* CdZnS2 (space group R3m): MACE-MPA-0 (machine-learned potential) (remark: without LO-TO splitting) highest optical phonon frequency at Γ 312 cm^-1
* In₂AuAg (space group Fm-3m): DFT (r2SCAN) density of electronic states g(E) within roughly 0.2 eV on either side of the Fermi level 0.374 states/eV per atom, Drude ħω_p (rms average over x, y and z) 8.725 eV, direction-averaged ρλ 8.351 10⁻¹⁶ Ω m²
* ZrNi2Zn3 (space group P6/mmm): DFT (r2SCAN) E_form -0.36 eV/atom
* LaYGa₂Si₂ (space group P-3m1): DFT (PBEsol) bulk modulus 83 GPa
* Sc₂B (space group P-3m1), on the lattice of Sc2C: HSE06+D3(BJ) theoretical bandgap 0.00 eV
* Mg₄Zn₄S₅Se₃ (space group R3m): PET-OMAD-S (machine-learned potential) elastic tensor component C44 15.98 GPa, Poisson's ratio (Voigt–Reuss–Hill average) 0.340, longitudinal wave velocity of the polycrystalline aggregate 4.964 km/s, aggregate shear-wave velocity VS 2.444 km/s, Debye temperature (elastic) 291.4 K
* Nb₃W (space group Pm-3n): DFT (r2SCAN) cell parameter a 5.218 Å, ρ 10.81 g cm⁻³, average nearest-neighbor distance 2.686 Å, minimum first-shell distance around Nb 2.609 Å, longest center-to-vertex distance in the Nb coordination polyhedron 3.196 Å
* Cd2PbS2Te (space group I-4m2): DFT (PBEsol) conduction-band effective mass 0.33 m0
* Sn₄Se₃S (space group Cm): rVV10 max. Γ phonon freq. (computed cell) 215.5 cm^-1, energy of mixing ΔE_mix (reference states: SnS and SnSe, both in space group P21/m) 3.307 meV/atom
* RuSi₂ (space group Fm-3m): MACE-MPA-0 (machine-learned potential) minimum optical phonon frequency ω_min at the Γ point (imaginary modes negative) 217.4 cm^-1
* CaPdAl₆ (space group P4/mmm), -2.4% biaxial strain in the (001) plane: HISS minimum optical phonon frequency ω_min at the Γ point (imaginary modes negative) 111.5 cm^-1
* Ba₂AuN (space group R3m): hybrid DFT (HSE06) average nearest-neighbor distance 2.934 Å, cell parameter a 4.047 Å, lattice constant c 24.06 Å, mean bond length between the Ba site and its 3 nearest neighbours 2.765 Å
* GaNbO₄ (space group Cmcm): DFT (PBEsol) static dielectric constant κ 10.4
* MgMnNi₄Au₂N₂ (space group I4/mmm): MACE-MPA-0 (machine-learned potential) (remark: not the ground state; without LO-TO splitting) highest optical phonon frequency at Γ 530 cm^-1
* TiCuZnSn (space group Pmmm): hybrid DFT (HSE06) bulk modulus 111 GPa
* RuB (space group P-6m2), +1.2% biaxial strain in the (11-20) plane: DFT (r2SCAN) strain perpendicular to the (11-20) plane -0.713 %
* CaIr₂SiGe (space group I4mm), +1% biaxial strain in the (100) plane: DFT (r2SCAN) theoretical bandgap 0.00 eV
* Ag5BiF8 (space group C2/m): HSE12s+SOC theoretical bandgap 3.69 eV
* Zr₃Cu₄Ge₂ (space group P-62m): r2SCAN+D3(BJ) cell volume per atom 15.5 Å³ per atom
* NiAu₃ (space group I4/mmm): revTPSS density of electronic states g(E) within roughly 0.2 eV on either side of the Fermi level 0.555 states/eV per atom, total energy with respect to the P4/mmm structure 38.71 meV/atom
* Sc₂SbAsO₆ (space group R3m): DFT (PBEsol) conduction-band effective mass 0.77 m0
* Ga2Al2As3Sb (space group Fmm2): MS2 (remark: doubtful: it includes the strain energy of another functional's geometry) E_form -0.38 eV/atom
* SrPdCuGe2 (space group I-4m2), at 4 GPa: DFT (r2SCAN) (remark: without LO-TO splitting) highest optical phonon frequency at Γ 222 cm^-1
* PbGe₂Te₃ (space group Cm): rev-vdW-DF2 E_form -0.26 eV/atom